Computed values

Task: estimate the r2SCAN meta-GGA result for ScZr2N3 [P-3m1].
Answer: R at λ = 450 nm 12 %, R at λ = 550 nm 82 %, R at λ = 633 nm 88 % and R at λ = 650 nm 88 %

Task: estimate the r2SCAN meta-GGA result for EuSi [Cmcm].
Answer: R at λ = 450 nm 37 %, R at λ = 550 nm 39 %, R at λ = 633 nm 35 % and R at λ = 650 nm 35 %

Q: What does r2SCAN meta-GGA give for Ga5Cu3Ca2 [Ibam]?
A: The R at λ = 450 nm is 52 %, the R at λ = 550 nm is 69 %, the R at λ = 633 nm is 66 % and the R at λ = 650 nm is 65 %.

Task: estimate the r2SCAN meta-GGA result for Zn3MgCa3 [C2/m].
Answer: R at λ = 450 nm 70 %, R at λ = 550 nm 76 %, R at λ = 633 nm 78 % and R at λ = 650 nm 78 %

Q: What does r2SCAN meta-GGA give for GaPd6Sb [P4/mmm]?
A: The R at λ = 450 nm is 65 %, the R at λ = 550 nm is 66 %, the R at λ = 633 nm is 65 % and the R at λ = 650 nm is 65 %.

Task: estimate the r²SCAN+rVV10 result for BaGeP [P2_1/m].
Answer: R at λ = 450 nm 24 %, R at λ = 550 nm 31 %, R at λ = 633 nm 29 % and R at λ = 650 nm 29 %

Task: estimate the r2SCAN meta-GGA result for Mo2TaB4 [Immm].
Answer: R at λ = 450 nm 52 %, R at λ = 550 nm 64 %, R at λ = 633 nm 71 % and R at λ = 650 nm 72 %

Task: estimate the r2SCAN meta-GGA result for InZnCuLa [F-43m].
Answer: R at λ = 450 nm 47 %, R at λ = 550 nm 60 %, R at λ = 633 nm 68 % and R at λ = 650 nm 68 %

Q: What does r2SCAN meta-GGA give for AlIn2Sr2 [C2/m]?
A: The R at λ = 450 nm is 57 %, the R at λ = 550 nm is 56 %, the R at λ = 633 nm is 53 % and the R at λ = 650 nm is 53 %.

Q: What does r²SCAN+rVV10 give for In2LaSr2Sb4 [C2/m]?
A: The R at λ = 450 nm is 47 %, the R at λ = 550 nm is 41 %, the R at λ = 633 nm is 41 % and the R at λ = 650 nm is 41 %.

Q: What does r2SCAN meta-GGA give for Na2Mg2F7 [Fd-3m]?
A: The R at λ = 450 nm is 1 %, the R at λ = 550 nm is 0.0 %, the R at λ = 633 nm is 0.0 % and the R at λ = 650 nm is 0.0 %.

Q: What does r2SCAN meta-GGA give for In2PdMg [Cmcm]?
A: The R at λ = 450 nm is 67 %, the R at λ = 550 nm is 65 %, the R at λ = 633 nm is 64 % and the R at λ = 650 nm is 64 %.

Q: What does r2SCAN meta-GGA give for CaYPd2Al4 [Amm2]?
A: The R at λ = 450 nm is 54 %, the R at λ = 550 nm is 52 %, the R at λ = 633 nm is 55 % and the R at λ = 650 nm is 54 %.

Q: What does r2SCAN meta-GGA give for Bi2InPd8 [Immm]?
A: The R at λ = 450 nm is 54 %, the R at λ = 550 nm is 61 %, the R at λ = 633 nm is 63 % and the R at λ = 650 nm is 64 %.

Task: estimate the r2SCAN meta-GGA result for InRhNiY [F-43m].
Answer: R at λ = 450 nm 52 %, R at λ = 550 nm 46 %, R at λ = 633 nm 50 % and R at λ = 650 nm 50 %

Task: estimate the r2SCAN meta-GGA result for Sn4Cu4Nd3 [Immm].
Answer: R at λ = 450 nm 49 %, R at λ = 550 nm 48 %, R at λ = 633 nm 47 % and R at λ = 650 nm 47 %

Task: estimate the r2SCAN meta-GGA result for Pt2RhMg2Sc5 [P4/mbm].
Answer: R at λ = 450 nm 49 %, R at λ = 550 nm 54 %, R at λ = 633 nm 54 % and R at λ = 650 nm 55 %

Q: What does r²SCAN+rVV10 give for Sn2AgCaSe4 [P2/m]?
A: The R at λ = 450 nm is 38 %, the R at λ = 550 nm is 34 %, the R at λ = 633 nm is 32 % and the R at λ = 650 nm is 31 %.

Task: estimate the r2SCAN meta-GGA result for Sn3Pt2Sr3 [C2/m].
Answer: R at λ = 450 nm 43 %, R at λ = 550 nm 51 %, R at λ = 633 nm 51 % and R at λ = 650 nm 53 %

Q: What does r2SCAN meta-GGA give for NiCoSb4 [P2/m]?
A: The R at λ = 450 nm is 57 %, the R at λ = 550 nm is 57 %, the R at λ = 633 nm is 57 % and the R at λ = 650 nm is 57 %.

Q: What does r²SCAN+rVV10 give for La5PSe4 [I4/mmm]?
A: The R at λ = 450 nm is 19 %, the R at λ = 550 nm is 17 %, the R at λ = 633 nm is 16 % and the R at λ = 650 nm is 17 %.

Q: What does r2SCAN meta-GGA give for ZrPdAu [I4mm]?
A: The R at λ = 450 nm is 43 %, the R at λ = 550 nm is 48 %, the R at λ = 633 nm is 44 % and the R at λ = 650 nm is 43 %.

Task: estimate the r2SCAN meta-GGA result for YbCd2 [P63/mmc].
Answer: R at λ = 450 nm 67 %, R at λ = 550 nm 70 %, R at λ = 633 nm 72 % and R at λ = 650 nm 72 %

Task: estimate the r2SCAN meta-GGA result for NiScGe [Pnma].
Answer: R at λ = 450 nm 43 %, R at λ = 550 nm 44 %, R at λ = 633 nm 48 % and R at λ = 650 nm 49 %